First-principles data

Within PBEsol, Sr2ScIn3O8 [R-3m] (on the lattice of Sr2In3GaO8) is found to have an electron band mass of 0.33 m₀.

Within SOGGA, Ca2Ni3CuGaSi [P3m1, trigonal] is found to have a volume of 17 Å³/atom.